Computed values

crystal	space group	system	functional	remark	formation energy with Fermi level in mid gap [eV]
CaPt₃O₆	Cmmm	V_Pt, 2b (0.5 0 0), allowed μi giving the lowest defect E_form	r²SCAN with HSE06 band edges	further charges may be stable	1.85
C	Fd-3m	interstitial Zn, in the growth that favours it most	r²SCAN with HSE06 band edges	-	20.32
ordered GeSe₀.₇₅S₀.₂₅	P-1	V_Se, Wyckoff 2i, x = 0.3, y = 0.3, z = 0.35, growth conditions giving the defect its lowest formation energy	r²SCAN+rVV10 with HSE06 band edges	further charges may be stable	1.88
α-aluminum fluoride	-	Taᵢ, at the chemical potential limit most favorable to the defect	r²SCAN with HSE06 band edges	-	6.12
ordered Mg₀.₅Hg₀.₅Te	I-42d	V_Mg, at the chemical potential limit most favorable to the defect	r²SCAN+rVV10 with HSE06 band edges	further charges may be stable	1.10
RbZn₂(BO₃)Cl₂	R32	F_O, at the chemical potential limit most favorable to the defect	r²SCAN with HSE06 band edges	-	0.79
ordered CdTe₀.₇₅S₀.₂₅	Pmm2	Hᵢ, at the chemical potential limit most favorable to the defect	r²SCAN+rVV10 with HSE06 band edges	-	1.40
LaPS₄	I4₁/acd	Eu_La, 8b (0 0.25 0.12), allowed μi giving the lowest defect E_form	r²SCAN+rVV10 with HSE06 band edges	-	-0.03
Cu₂ScInO₄	P-3m1	V_O, 2d site at (1/3, 2/3, 0.41), at the chemical potential limit minimizing the defect formation energy	r²SCAN with HSE06 band edges	further charges may be stable	2.57
barium hexafluoroantimonate	P-1	V_F, Wyckoff 2i, x = 0.46, y = 0.78, z = 0.09, growth conditions giving the defect its lowest formation energy	r²SCAN+rVV10 with HSE06 band edges	further charges may be stable	0.85
ordered CuIn₀.₅Al₀.₅Te₂	I-4	In_Al, at the chemical potential limit most favorable to the defect	r²SCAN+rVV10 with HSE06 band edges	-	0.04
Rb₃Ac₂BiS₆	C2/m	Sn_Bi, at the chemical potential limit most favorable to the defect	r²SCAN+rVV10 with HSE06 band edges	-	0.51
Sc2Se3	C2/m	As on Se's site, site 8j at 0.25 0.34 0.76, in the growth that favours it most	r²SCAN with HSE06 band edges	-	1.05
NaBr·2H₂O	P2₁/c	Hᵢ, at the chemical potential limit most favorable to the defect	r²SCAN+rVV10 with HSE06 band edges	-	1.80
NdPS	Pnma	V_P, at the chemical potential limit most favorable to the defect	r²SCAN with HSE06 band edges	-	1.32
FrSc(SeO4)2	P-3	Cl on O's site, site 2d at 1/3 2/3 0.13, in equilibrium with the phases into which the crystal would decompose	r²SCAN with HSE06 band edges	-	1.74